DFT results

Formula	Symmetry	System	Functional	Remark	Result
AgZn2Al intermetallic	Pmmn	-	GGA-PBEsol	-	bulk elastic modulus 98 GPa
GeO4Ti	Cmmm	+1.5% uniaxial strain along [001]	rMS-RPBEl	-	strain energy per atom 2.192 meV/atom; axial stress under uniaxial loading (tensile positive) 5.202 GPa
indium gallium aluminum phosphide InGa2Al3P6	P3m1	-	GGA-PBEsol	-	directionally averaged hole effective mass (harmonic mean) 0.363 mₑ; Hill shear modulus 43.35 GPa; Hill-averaged Young's modulus 110.6 GPa; C11 144.7 GPa; C12 55.52 GPa
BaLaO6SrTa	R3	-	MACE-MPA-0 (machine-learned potential)	-	atomic volume 16.2 Å³/atom
tetragonal zirconium oxysulfide	-	-	WC	-	computed lowest direct band-gap energy E_dir 0.738 eV
hafnium thorium bromide HfThBr8	I-4m2	-	r²SCAN	-	directionally averaged hole effective mass (harmonic mean) 0.828 mₑ
calcium cobalt platinum oxide CaCoPtO6	P312	-	r²SCAN+rVV10	-	atomic volume 11.9 Å³/atom
titanium niobium phosphide TiNbP2	R3m	-	GGA-PBEsol	without LO-TO splitting	highest optical phonon frequency at Γ 405 cm-1
Li2S3SeTa2	P3m1	-	PET-OMat-S (machine-learned potential)	-	Hill shear modulus 50.09 GPa; Hill-averaged Young's modulus 124.3 GPa; C11 169.2 GPa; C12 60.94 GPa; C13 37.99 GPa; C33 122.7 GPa
Ta3NbRe2	P4/mmm	-	SevenNet-0 (machine-learned potential)	-	Hill shear modulus 32.95 GPa; Hill-averaged Young's modulus 94.42 GPa; C11 273.4 GPa; C12 234.0 GPa; C13 216.2 GPa; C33 245.8 GPa
lanthanum lutetium gold oxide La3LuAu4O4	I4mm	-	SevenNet-l3i5 (machine-learned potential)	without LO-TO splitting	highest optical phonon frequency at Γ 510 cm-1
Sc2CoIn intermetallic	P4/mmm	-1.5% biaxial strain in the (100) plane	HSE	-	atomic volume 19.2 Å³/atom
AlCu intermetallic	P6/mmm	+1.2% uniaxial strain along [1-100]	HSEsol	-	frequency of the lowest Γ-point optical mode (negative values denote imaginary frequencies) 71.09 cm-1
LuAuSi	P63mc	-	vdW-DF2	-	electronic density of states near the Fermi level (within about 0.2 eV) 0.217 states/eV per atom
cobalt palladium phosphide CoPdP	P4/nmm	-	r²SCAN+rVV10	-	E_f -0.58 eV/atom
cesium potassium gold phosphide Cs3KAu2P2	Pm	-	GGA-PBEsol	-	frequency of the lowest Γ-point optical mode (negative values denote imaginary frequencies) 33.47 cm-1